Relaxed structures from a DFT study of the reaction N-H* + InMe3 → N-InMe2* + CH4 (first ligand exchange) on amorphous Si3N4 with 4.3 NH2 and 4.3 NH per nm²

They can include metastable forms, forms that only their symmetry keeps from distorting, and reference structures, such as a clean host or a free molecule. Many lattices were held, and may come from another functional. Learned potentials proposed many of the starting structures, and made any amorphous part.

A slab (2 C, 33 H, 1 In, 46 N and 31 Si atoms), relaxed in r2SCAN+rVV10 with the first 39 atoms held:
113
Lattice="10.7284 0 0 0.5929 10.8538 0 0 0 25" pbc="T T F"
H 2.188 4.547 6
H 5.754 2.33 6.18
H 10.494 4.261 6.169
H 3.997 7.335 6.398
H 6.981 8.052 6.418
H 3.483 2.948 6.589
H 6.258 10.457 6.727
H 5.228 4.859 6.786
Si 1.007 4.577 6.898
H 1.956 8.568 7.009
H 10.335 1.802 7.179
N 3.734 6.919 7.282
Si 5.192 1.868 7.478
N 3.711 2.662 7.536
N 8.811 6.255 7.483
H 2.967 10.382 7.474
N 5.474 0.144 7.553
H 8.732 0.884 7.606
H 11.187 8.916 7.608
N 0.959 6.191 7.706
Si 7.428 7.49 7.714
N 8.138 0.096 7.828
Si 4.791 5.75 7.882
Si 2.231 7.385 7.867
N 10.335 8.554 8.019
N 1.193 3.546 8.275
Si 10.277 6.88 8.401
N 3.258 10.443 8.433
Si 10.619 2.415 8.501
N 6.178 6.616 8.522
Si 6.697 0.455 8.707
N 6.376 2.136 8.839
Si 2.889 3.427 8.774
Si 9.291 9.658 8.783
Si 8.696 4.95 8.914
N 7.897 8.588 8.904
N 9.094 3.269 8.985
N 3.942 4.813 9.137
N 2.371 7.853 9.543
Si 2.255 0.793 9.616
N 0.531 1.133 9.561
Si 3.485 9.261 9.63
Si 7.497 3.03 9.836
N 9.808 5.955 9.785
N 7.272 4.74 9.892
N 3.073 2.257 9.993
N 4.981 8.629 10.011
Si 6.639 8.912 10.04
Si 6.417 6.197 10.214
N 7.1 10.526 10.346
N 9.643 10.504 10.323
Si 3.92 5.106 10.828
N 3.41 10.557 10.808
Si 10.523 0.262 10.901
Si 1.956 7.069 11.099
N 7.068 7.574 11.076
N 2.289 5.348 11.261
N 5.012 6.3 11.261
Si 10.053 5.733 11.445
N 7.796 2.46 11.453
Si 8.418 10.339 11.515
Si 3.659 2.439 11.614
N 4.626 3.794 11.596
Si 4.682 7.971 11.641
N 0.955 9.68 11.623
N 10.54 4.105 11.825
N 11.101 7.06 11.756
N 3.015 7.989 12.147
N 4.75 1.256 12.22
Si 4.407 10.669 12.244
N 10.488 1.349 12.271
Si 9.445 2.767 12.272
Si 1.479 4.254 12.394
Si 10.63 8.574 12.437
N 8.941 8.861 12.411
Si 6.451 1.775 12.532
H 5.075 4.008 12.484
N 8.746 6.011 12.517
Si 7.93 7.488 12.51
N 2.231 2.684 12.577
N 5.274 9.254 12.643
Si 2.14 9.364 12.843
N 7.405 0.404 12.899
Si 1.284 1.387 13.225
H 8.584 5.285 13.209
N 2.965 10.814 13.321
H 7.808 10.662 13.694
N 6.186 2.892 13.807
N 9.017 3.192 13.91
N 1.63 4.974 13.946
N 0.855 8.81 13.887
H 1.379 5.944 14.068
H 6.526 6.543 14.117
N 7.053 7.419 14.083
H 6.957 3.416 14.197
H 8.605 2.412 14.415
H 9.869 3.43 14.413
H 5.435 2.716 14.456
H 0.969 8.141 14.636
N 0.799 1.816 14.832
H 1.418 4.418 14.763
H 3.689 6.774 14.799
H 7.76 7.328 14.813
In 5.411 8.937 14.763
H 10.76 1.251 15.18
H 6.474 0.26 15.489
H 1.562 1.731 15.495
C 3.972 7.513 15.553
H 3.071 8.043 15.876
C 6.279 10.528 15.963
H 4.876 0.36 16.227
H 4.381 6.996 16.425
H 6.673 10.108 16.892

A slab (2 C, 33 H, 1 In, 46 N and 31 Si atoms), relaxed in r2SCAN+rVV10 with the first 39 atoms held:
113
Lattice="10.7284 0 0 0.5929 10.8538 0 0 0 25" pbc="T T F"
H 2.188 4.547 6
H 5.754 2.33 6.18
H 10.494 4.26 6.169
H 3.997 7.335 6.398
H 6.981 8.052 6.418
H 3.483 2.948 6.589
H 6.258 10.457 6.727
H 5.228 4.858 6.786
Si 1.007 4.578 6.898
H 1.956 8.568 7.009
H 10.335 1.802 7.178
N 3.734 6.919 7.282
Si 5.192 1.868 7.478
N 3.711 2.662 7.536
N 8.811 6.255 7.483
H 2.967 10.382 7.474
N 5.474 0.144 7.553
H 8.732 0.884 7.606
H 11.187 8.916 7.608
N 0.959 6.191 7.706
Si 7.428 7.49 7.714
N 8.138 0.096 7.828
Si 4.791 5.75 7.882
Si 2.231 7.385 7.867
N 10.335 8.554 8.019
N 1.193 3.546 8.276
Si 10.277 6.88 8.401
N 3.258 10.443 8.433
Si 10.619 2.415 8.501
N 6.178 6.616 8.522
Si 6.696 0.455 8.708
N 6.376 2.136 8.84
Si 2.89 3.427 8.774
Si 9.291 9.658 8.783
Si 8.696 4.95 8.914
N 7.897 8.588 8.904
N 9.094 3.269 8.985
N 3.942 4.813 9.137
N 2.371 7.853 9.543
Si 2.254 0.792 9.616
N 0.529 1.131 9.561
Si 3.486 9.261 9.629
Si 7.498 3.03 9.834
N 9.811 5.953 9.784
N 7.271 4.74 9.89
N 3.072 2.257 9.993
N 4.981 8.628 10.012
Si 6.64 8.912 10.04
Si 6.417 6.197 10.212
N 7.099 10.526 10.348
N 9.64 10.496 10.328
Si 3.92 5.108 10.827
N 3.412 10.557 10.808
Si 10.521 0.259 10.903
Si 1.957 7.072 11.1
N 7.072 7.571 11.071
N 2.289 5.349 11.262
N 5.014 6.3 11.262
Si 10.059 5.73 11.442
N 7.799 2.461 11.45
Si 8.415 10.333 11.522
Si 3.66 2.439 11.613
N 4.627 3.794 11.59
Si 4.682 7.972 11.642
N 0.953 9.678 11.629
N 10.545 4.102 11.825
N 11.101 7.06 11.757
N 3.016 7.989 12.15
N 4.752 1.257 12.22
Si 4.408 10.668 12.245
N 10.489 1.348 12.272
Si 9.446 2.765 12.271
Si 1.482 4.254 12.395
Si 10.627 8.572 12.444
N 8.935 8.854 12.425
Si 6.454 1.776 12.529
H 5.085 4.009 12.472
N 8.751 6.003 12.513
Si 7.929 7.475 12.506
N 2.234 2.684 12.578
N 5.278 9.254 12.642
Si 2.14 9.363 12.849
N 7.406 0.407 12.9
Si 1.285 1.387 13.225
H 8.58 5.271 13.196
N 2.966 10.815 13.32
H 7.834 10.69 13.718
N 6.189 2.898 13.8
N 9.014 3.191 13.909
N 1.635 4.974 13.948
N 0.855 8.808 13.892
H 6.458 6.494 14.017
H 1.373 5.942 14.067
N 7.011 7.353 14.053
H 6.953 3.428 14.194
H 8.6 2.41 14.413
H 5.399 2.776 14.415
H 9.865 3.429 14.414
H 0.968 8.144 14.645
N 0.797 1.816 14.832
H 1.413 4.415 14.76
H 7.691 7.199 14.797
In 5.463 8.934 14.761
H 3.619 6.887 14.891
H 10.752 1.257 15.174
H 5.901 0.56 15.464
H 1.556 1.723 15.499
C 3.93 7.652 15.607
H 7.707 10.166 15.794
C 6.639 10.402 15.849
H 3.059 8.257 15.874
H 4.29 7.166 16.518
H 6.35 10.391 16.902

A slab (2 C, 33 H, 1 In, 46 N and 31 Si atoms), relaxed in r2SCAN+rVV10 with the first 39 atoms held:
113
Lattice="10.7284 0 0 0.5929 10.8538 0 0 0 25" pbc="T T F"
H 2.188 4.547 6
H 5.754 2.33 6.18
H 10.494 4.261 6.169
H 3.997 7.335 6.398
H 6.981 8.052 6.418
H 3.483 2.948 6.589
H 6.258 10.457 6.727
H 5.228 4.859 6.786
Si 1.007 4.577 6.898
H 1.956 8.568 7.009
H 10.335 1.802 7.179
N 3.734 6.919 7.282
Si 5.192 1.868 7.478
N 3.711 2.662 7.536
N 8.811 6.255 7.483
H 2.967 10.382 7.474
N 5.474 0.144 7.553
H 8.732 0.884 7.606
H 11.187 8.916 7.608
N 0.959 6.191 7.706
Si 7.428 7.49 7.714
N 8.138 0.096 7.828
Si 4.791 5.75 7.882
Si 2.231 7.385 7.867
N 10.335 8.554 8.019
N 1.193 3.546 8.275
Si 10.277 6.88 8.401
N 3.258 10.443 8.433
Si 10.619 2.415 8.501
N 6.178 6.616 8.522
Si 6.697 0.455 8.707
N 6.376 2.136 8.839
Si 2.889 3.427 8.774
Si 9.291 9.658 8.783
Si 8.696 4.95 8.914
N 7.897 8.588 8.904
N 9.094 3.269 8.985
N 3.942 4.813 9.137
N 2.371 7.853 9.543
Si 2.264 0.795 9.614
N 0.541 1.135 9.552
Si 3.484 9.259 9.629
Si 7.497 3.031 9.834
N 9.799 5.969 9.785
N 7.274 4.741 9.891
N 3.062 2.27 10.013
N 4.98 8.622 9.994
Si 6.637 8.918 10.038
Si 6.426 6.202 10.216
N 7.097 10.533 10.344
N 9.636 10.523 10.31
Si 3.915 5.096 10.826
N 3.443 10.565 10.801
Si 10.53 0.244 10.872
Si 1.958 7.069 11.105
N 7.038 7.593 11.099
N 5.015 6.279 11.248
N 2.291 5.339 11.284
Si 10.035 5.761 11.444
N 7.792 2.468 11.458
Si 8.423 10.336 11.511
Si 3.642 2.45 11.639
N 4.617 3.794 11.616
Si 4.701 7.941 11.61
N 0.986 9.66 11.554
N 10.513 4.117 11.795
N 11.109 7.063 11.773
N 3.04 7.985 12.137
N 10.481 1.345 12.246
N 4.738 1.274 12.256
Si 9.441 2.769 12.257
Si 4.388 10.698 12.254
Si 1.424 4.256 12.393
N 8.964 8.87 12.384
Si 6.454 1.778 12.54
H 5.098 4.012 12.485
N 8.727 6.031 12.51
Si 7.921 7.518 12.544
Si 10.651 8.596 12.457
N 2.207 2.699 12.621
N 5.271 9.273 12.581
Si 2.131 9.339 12.837
N 7.387 0.395 12.892
Si 1.266 1.348 13.19
H 8.543 5.321 13.207
N 2.947 10.813 13.3
H 5.773 9.117 13.45
H 7.884 10.695 13.733
N 6.223 2.904 13.814
N 9.094 3.215 13.906
N 0.874 8.8 13.9
N 1.305 4.881 14.009
N 7.018 7.621 14.026
H 1.045 5.863 14.079
H 7.02 3.418 14.165
H 6.335 6.887 14.188
H 9.839 3.772 14.321
H 8.765 2.497 14.541
H 5.521 2.711 14.512
H 2.136 4.739 14.572
N 0.746 1.393 14.875
H 7.595 7.703 14.855
H 10.811 2.124 15.106
H 1.543 1.476 15.5
H 8.556 9.659 15.486
In 0.547 10.019 15.603
H 8.287 0.532 15.675
C 9.174 10.389 16.015
H 3.125 9.801 16.447
C 2.185 9.796 17.005
H 8.957 10.316 17.082
H 2.111 8.848 17.542
H 2.206 10.602 17.744
